Relaxed structures from a DFT study of these cases:
- a Ge dangling bond (backed by two Si and one Ge) with added F near the interface of SiO2 on relaxed Si0.75Ge0.25(001)
- a Ge dangling bond (backed by two Si and one Ge) near the interface of SiO2 on relaxed Si0.75Ge0.25(001)

They can include metastable forms and reference structures, such as a clean host or a free molecule. Learned potentials proposed many of the starting structures, and made any amorphous part.

A periodic cell (FGe24H3O72Si112), relaxed in r2SCAN:
212
Lattice="10.9898 0 0 0 10.9898 0 0.0872 0.6446 30.3031" pbc="T T T"
H 2.723 8.344 0.032
O 10.622 5.259 0.139
O 10.909 0.377 0.291
O 5.288 9.124 0.408
O 3.506 10.949 0.367
Ge 6.595 1.209 0.53
Ge 1.716 7.318 0.535
Si 4.682 4.704 0.691
Si 6.564 6.261 0.708
Si 0.952 1.539 0.818
Si 9.859 10.194 0.763
Si 9.499 4.364 0.894
Si 5.762 8.232 1.707
Si 2.732 0.4 1.783
Si 5.582 2.908 1.93
Si 2.866 5.7 1.88
Si 0.099 8.5 1.914
Si 8.195 0.207 2.033
Si 10.821 2.966 2.187
Si 8.193 5.662 2.256
Si 4.2 7.106 3.224
Si 1.527 9.831 3.227
Si 4.135 1.61 3.259
Si 1.437 4.339 3.264
Si 9.674 7.153 3.314
Si 6.929 9.67 3.262
Si 9.513 1.551 3.474
Si 6.912 4.159 3.466
Ge 5.49 0.117 4.599
Si 2.846 8.462 4.633
Ge 0.052 0.144 4.662
Si 2.789 2.971 4.656
Ge 0.04 5.701 4.666
Ge 5.488 5.653 4.679
Si 8.321 8.456 4.718
Si 8.262 2.909 4.88
Ge 6.854 1.493 6.132
Ge 1.421 1.59 6.068
Si 4.114 4.303 6.1
Si 9.666 4.323 6.122
Ge 1.445 7.104 6.061
Ge 6.928 7.051 6.079
Si 4.143 9.791 6.075
Si 9.665 9.793 6.111
Si 2.789 0.176 7.449
Si 5.519 8.443 7.444
Si 5.484 2.93 7.468
Si 0.038 2.955 7.471
Si 2.776 5.686 7.462
Si 8.292 5.673 7.482
Si 0.034 8.438 7.476
Si 8.297 11.146 7.482
Si 4.115 1.574 8.821
Si 9.65 1.572 8.812
Si 1.413 4.314 8.823
Si 6.914 4.275 8.811
Si 4.142 7.073 8.804
Si 9.632 7.074 8.828
Si 1.426 9.793 8.825
Si 6.909 9.785 8.811
Si 8.307 2.936 10.182
Si 2.787 2.967 10.184
Ge 5.502 5.659 10.178
Ge 10.987 5.662 10.207
Si 2.797 8.433 10.197
Si 8.261 8.445 10.181
Ge 0.029 11.169 10.208
Ge 5.514 11.176 10.183
Ge 1.437 1.614 11.613
Ge 6.922 1.599 11.599
Si 4.127 4.297 11.597
Si 9.627 4.272 11.613
Ge 1.412 7.051 11.615
Ge 6.895 7.069 11.591
Si 4.153 9.791 11.578
Si 9.6 9.79 11.569
Si 8.258 5.654 12.949
Si 10.945 8.429 12.93
Si 2.859 11.208 12.939
Si 5.549 3.019 12.973
Si 11.026 2.969 13.019
Si 2.761 5.613 13.007
Si 5.479 8.428 12.976
Si 8.27 11.157 12.964
Si 1.368 9.861 14.153
Si 4.276 1.581 14.302
Si 9.572 1.638 14.301
Si 9.638 6.965 14.303
Si 4.055 7.071 14.32
Si 6.937 9.723 14.311
Si 6.838 4.445 14.395
Si 1.435 4.257 14.462
Si 2.584 8.436 15.542
Ge 10.812 11.04 15.571
Si 2.9 2.838 15.733
Si 8.257 3.06 15.652
Si 8.25 8.29 15.658
Ge 5.664 11.146 15.715
Ge 11.032 5.7 15.836
Ge 5.416 5.862 15.843
Ge 3.628 10.192 16.703
Si 10.012 9.217 16.845
O 0.584 0.808 17.05
Si 7.123 1.567 16.999
Si 0.86 7.683 16.963
Si 4.225 4.234 17.099
Si 2.184 1.054 17.177
Ge 9.7 4.166 17.243
Si 6.823 7.266 17.22
H 10.691 3.099 17.697
O 8.382 0.932 17.87
O 3.208 4.922 18.227
O 7.482 6.148 18.197
O 6.304 8.447 18.247
Si 5.613 2.734 18.294
F 3.647 9.54 18.348
O 9.71 9.719 18.386
O 1.169 7.588 18.595
O 4.516 1.763 19.002
Si 8.737 5.513 18.996
Si 8.864 10.929 19.051
Si 2.947 1.523 19.331
O 0.823 5.112 19.346
O 9.789 6.702 19.371
O 6.51 3.319 19.507
Si 2.284 4.454 19.476
O 2.077 2.878 19.557
Si 0.39 6.642 19.654
Si 6.481 9.104 19.729
O 7.508 10.344 19.708
O 9.78 0.69 20.172
O 8.182 4.964 20.431
O 5.093 9.651 20.359
O 3.018 0.835 20.785
Si 6.739 4.294 20.76
O 5.521 5.352 20.807
O 3.843 7.367 20.844
O 7.041 8.005 20.804
O 2.942 4.909 20.871
O 0.766 6.956 21.187
Si 4.114 5.871 21.389
Si 4.217 8.824 21.443
Si 10.24 11.262 21.676
O 9.841 9.704 21.817
O 2.871 9.553 21.936
O 0.823 11.357 22.014
O 6.783 3.434 22.117
Si 2.415 11.106 22.082
Si 6.751 7.983 22.405
Si 0.454 6.652 22.741
O 5.262 8.574 22.685
O 9.431 1.132 22.774
O 6.896 6.465 22.919
O 4.064 5.84 23.001
O 10.949 5.154 23.116
O 10.136 7.492 23.136
O 7.822 8.857 23.23
Si 9.427 8.916 23.157
O 3.005 0.62 23.501
Si 6.368 3.076 23.637
O 1.772 6.985 23.625
O 5.017 2.215 23.715
Si 9.081 1.831 24.187
Si 3.12 6.313 24.23
O 7.516 2.155 24.265
O 9.946 3.165 24.325
Si 10.066 4.753 24.419
Si 7.064 5.837 24.401
O 6.216 4.458 24.473
O 9.956 9.605 24.482
Si 3.942 1.376 24.579
O 8.62 5.463 24.559
O 2.792 5.015 25.12
O 3.903 7.382 25.154
O 3.036 2.428 25.402
O 9.396 0.924 25.479
O 6.506 6.92 25.481
O 4.645 11.398 25.69
O 10.855 5.148 25.769
Si 10.1 10.507 25.773
O 0.698 10.685 26.008
Si 3.165 3.845 26.151
Si 5.147 7.504 26.188
O 5.248 9.047 26.675
O 4.612 4.043 26.845
Si 4.505 10.452 27.014
O 9.431 9.807 27.076
O 2.927 10.223 27.294
O 2.166 3.871 27.397
Si 10.582 5.1 27.352
Si 1.458 10.846 27.422
O 4.89 6.586 27.498
O 9.085 5.624 27.701
O 1.407 1.407 27.815
O 10.723 3.579 27.944
Si 5.145 5.058 27.981
O 0.669 6.117 28.032
O 6.711 4.685 28.12
Si 1.196 2.932 28.254
O 5.073 11.093 28.415
Si 10.062 9.518 28.535
O 0.633 9.993 28.523
Si 7.955 5.415 28.833
O 10.086 7.97 28.948
O 4.431 4.902 29.43
Si 0.307 6.961 29.371
O 7.384 6.8 29.503
H 7.398 2.395 29.608
O 9.243 10.322 29.671
O 1.555 3.034 29.821
O 8.567 4.47 30.017
Si 5.065 11.223 30.056
